DFT (r2SCAN) run on ordered Ge₀.₅Si₂.₅C (Pmm2, #25), +1.2% uniaxial strain parallel to [100] finished: lowest zone-centre optic mode frequency (negative when imaginary) = 109.8 1/cm
DFT (PBEsol) run on Cu₂HgSiSe₄ (I4̄2m, #121), biaxially strained by -4.5% in the (001) plane finished: lowest zone-centre optic mode frequency (negative when imaginary) = 33.70 1/cm
DFT (PBEsol) run on HfSn2 (Cmcm), -1.5% biaxial strain in the (001) plane finished: lowest zone-centre optic mode frequency (negative when imaginary) = 60.46 1/cm
hybrid DFT (HSE06) run on TaCo₂Al (P4/mmm, #123) finished: lowest zone-centre optic mode frequency (negative when imaginary) = 144.9 1/cm
PET-OMAD-S (machine-learned potential) run on V₄FeW₃ (Im3̄m, #229), under +1.8% shear between [110] and [001] finished: lowest zone-centre optic mode frequency (negative when imaginary) = 136.9 1/cm
CHGNet 0.3.0 (machine-learned potential) run on cooperite (PtS), -1.5% uniaxial strain parallel to [100] finished: lowest zone-centre optic mode frequency (negative when imaginary) = -139.3 1/cm
hybrid DFT (HSE06) run on γ-MoC, biaxially strained by +2% in the (101̄0) plane finished: lowest zone-centre optic mode frequency (negative when imaginary) = 471.1 1/cm
HISS run on Cs₄RbCuO₂Te (P4/mmm, #123), under +3.38% shear between [110] and [001] finished: lowest zone-centre optic mode frequency (negative when imaginary) = 31.28 1/cm